Simulation summary

InAl2N3 (space group Cmc2_1, no. 36), (010) face by r²SCAN -> surface energy 2.02 J/m2
C6H8O2N3Cl (space group P2_1/c, no. 14) by r2SCAN+D4 -> magnetic moment 0.00 μB/atom
Ti2NbAl5 (space group I4/mmm), (001) surface by r²SCAN -> surface energy 1.84 J/m2
MnGaSi (space group I4/mmm) by PBEsol+DMFT at 600 K with a fixed double counting -> magnetic ions' share of the states at the poorer edge of the gap by DMFT, taken as 0 if there is no gap or a wide band sets it 0.00 %, mean lasting moment of the Mn atoms by DMFT 0.30 μB
brenkite (Ca2(CO3)F2) by r²SCAN -> formation energy -3.10 eV/atom
Pr4CuS3 (space group I4/mmm, no. 139) by r²SCAN -> volume 25.0 Å³/atom
K4Pb3O8 (space group R-3m) by r²SCAN -> shear modulus 22 GPa, Young's modulus 59 GPa
Cr3Ir7 (space group C2/m) by r²SCAN -> shear modulus 200 GPa, Young's modulus 488 GPa
LaNiCd (space group P-62m, no. 189) by r²SCAN -> formation energy -0.32 eV/atom
6H-perovskite Ba3ErMn2O9 by r²SCAN -> bulk modulus 135 GPa
SrCa3Hf4O12 (space group Pm, no. 6) by r²SCAN -> formation energy -3.65 eV/atom
InNbO4 (space group P2/c) by HSE06 -> computed least direct gap 5.02 eV, density 6.26 g/cm³, energy above competing phases -42 meV/atom
Ca2Ni3P4 (space group P-4m2) by r²SCAN -> volume 15.3 Å³/atom
Mn2FeTaO6 (space group Pc, no. 7) by r²SCAN (remark: the magnetic order is undecided) -> magnetic moment 0.00 μB/atom
MgMnTi2O6 (space group R3) by PBEsol+DMFT at 600 K -> magnetic ions' share of the states at the poorer edge of the gap by DMFT, taken as 0 if there is no gap or a wide band sets it 0.00 %
Cu(IO3)2 (space group P2_1, no. 4) by r2SCAN+U -> magnetic moment 0.00 μB/atom
BaO (space group P6_3/mmc, no. 194) by HSE06 -> computed band gap 3.49 eV [lab value: BaO (phase not stated): band gap = 3.98 eV (2 K, direct, at X)]
chalcopyrite ZnGeSb2 (space group I-42d) by HSE06 -> computed least direct gap 0.51 eV
SrCaGe (space group Pnma, no. 62) by diffusion Monte Carlo on cohesion (with LDA's fixed nodes) -> cohesive energy by diffusion Monte Carlo 3.15 eV per atom
Sr2SnS4 (space group Ama2, no. 40) by r²SCAN -> formation energy -1.63 eV/atom
BaGa2Te4 (space group P4/nbm) by r2SCAN+rVV10 -> magnetic moment 0.00 μB/atom
CaB2C6 (space group Fmm2, no. 42) by AFQMC on cohesion (with the RPA's size correction) -> cohesive energy by AFQMC 6.728 eV per atom
Ta3Al2Si4 (space group C2, no. 5), (010) face by r²SCAN -> surface energy 2.14 J/m2
Sr3AlSb3 (space group Cmce) by r²SCAN -> volume 34.6 Å³/atom
chalcopyrite MgSiAs2 (space group I-42d, no. 122) by AFQMC on cohesion (with the RPA's size correction) -> cohesive energy by AFQMC 3.46 eV per atom, share of the cohesive energy that comes from correlation 45.8 %
CeNd2Os2 (space group Immm, no. 71) by r²SCAN -> volume 24.1 Å³/atom
Fe5Al3B2 (space group P4/mbm, no. 127), (110) face by r²SCAN -> surface energy 2.00 J/m2
BaLa4Ag5 (space group P4/mmm, no. 123) by revTPSS -> formation energy -0.17 eV/atom
orthorhombic SiS2 (space group Ibam, no. 72) by rev-vdW-DF2 -> density 2.11 g/cm³, energy above competing phases 11 meV/atom [lab value: density = 2.02 g/cm³ (orthorhombic)]
chalcopyrite CuAlSe2 (space group I-42d, no. 122) by DD-r2SCANH with spin-orbit coupling -> excess of the least direct gap over the band gap by DD-r2SCANH 0.00 eV
Al4SiC4 (space group P6_3mc, no. 186) by r2SCAN+rVV10 -> magnetic moment 0.00 μB/atom
ZnVO3 (space group C2/c, no. 15) by DFT (HSE06) -> band gap of the HSE06 run from which G0W0 starts 1.88 eV